First-principles data

[ωB97M-V/SMD//B3LYP-D4 with no outer waters] [Y(H2O)8]³⁺ in aqueous solution, geometry: square antiprism, spin state: singlet: smallest Y–O(water) Wiberg bond index (WBI) = 0.31, maximum Y–OH₂ Wiberg bond index = 0.32